Computed values

- YSc3Al2N6 [Cm], N-site O (next to 1 Al and 5 Sc), O doping level: 16.7%: DFT-HSE06 computed widest gap in the density of states around EF 1.839 eV, computed ε(lowest unoccupied) − ε(highest occupied) 0.000 eV